Calculated properties

TaSi [Cmmm]
functional: PBEsol
minimum optical phonon frequency ω_min at the Γ point (imaginary modes negative): -92.22 cm^-1

zinc silicon nitride (ZnSiN2) [P3m1], under biaxial strain of +0.75% in the (0001) plane
functional: PET-OMat-S (machine-learned potential)
minimum optical phonon frequency ω_min at the Γ point (imaginary modes negative): 178.7 cm^-1

antifluorite dirubidium sulfide
functional: PBE
minimum optical phonon frequency ω_min at the Γ point (imaginary modes negative): 80.14 cm^-1

Ca4PNbS8 [C2/m]
functional: PBE
minimum optical phonon frequency ω_min at the Γ point (imaginary modes negative): -442.6 cm^-1

Al6PAs5 [P3m1]
functional: PET-OMAD-S (machine-learned potential)
minimum optical phonon frequency ω_min at the Γ point (imaginary modes negative): 44.07 cm^-1

CsCl-type CuZr, under biaxial strain of +3% in the (111) plane
functional: EAM (force field)
minimum optical phonon frequency ω_min at the Γ point (imaginary modes negative): 186.0 cm^-1

Nb3WO8 [Cmmm]
functional: CHGNet 0.3.0 (machine-learned potential)
remark: doubtful: it relaxed to a cell whose proportions differ from the given one's by over 8%
minimum optical phonon frequency ω_min at the Γ point (imaginary modes negative): 50.01 cm^-1

TaRe [Cmmm]
functional: PBEsol
minimum optical phonon frequency ω_min at the Γ point (imaginary modes negative): 139.7 cm^-1

chalcopyrite cadmium silicon diarsenide [I-42d]
functional: PET-OMat-S+D3(BJ) (machine-learned potential)
minimum optical phonon frequency ω_min at the Γ point (imaginary modes negative): 40.52 cm^-1

RuNiAl2 [P4/mmm], under biaxial strain of -0.8% in the (001) plane
functional: PBE
minimum optical phonon frequency ω_min at the Γ point (imaginary modes negative): 162.4 cm^-1

MoSSe, ultrathin sheet, +1% in-plane biaxial strain
functional: PET-OMAD-S (machine-learned potential)
minimum optical phonon frequency ω_min at the Γ point (imaginary modes negative): 129.6 cm^-1

VCo3N [Pm-3m]
functional: SevenNet-l3i5 (machine-learned potential)
minimum optical phonon frequency ω_min at the Γ point (imaginary modes negative): 105.2 cm^-1